Computed values

bare NiAl(110), surface Ni atom (bonded to 6 Al and 4 Ni, and to Si of the adsorbate; 0.1 Å below the adsorbate-free surface's top heavy atom) beside reacted Si2Cl6 (split into Cl5Si2 (on Ni) and Cl (on Al and Ni)), coverage 1.08 per nm² by r²SCAN ΔSCF on r²SCAN+rVV10 geometries (remark: its lab check passed, but had no case like this; other products may be lower) => core-level Ni 2p3/2 binding energy (from the Fermi level, calibrated to one measured line) 853.54 eV, core-level Ni 2p3/2 binding-energy shift (relative to the substrate's own line) 0.66 eV, initial-state part of the Ni 2p3/2 shift (relative to the substrate's own line) 0.63 eV, final-state (screening) part of the Ni 2p3/2 shift (relative to the substrate's own line) 0.03 eV
pristine (010) facet of Pnma NiSi (smallest lattice constant b), surface Ni atom (bonded to 5 Si, and to Cl and Ti of the adsorbate; 0.3 Å above the adsorbate-free surface's top heavy atom) beside reacted TiCl4 (split into Cl3Ti (on Ni and Si) and Cl (on Si)), at a coverage of 0.89/nm² by RPBE ΔSCF on r²SCAN+rVV10 geometries (remark: its lab check passed, but had no case like this; the thin slab distorts; the surface is metastable, as it has a lower form; its calibration, in a metal, may not carry over; other products may be lower) => core-level Ni 2p3/2 binding energy (from the Fermi level, calibrated to one measured line) 852.75 eV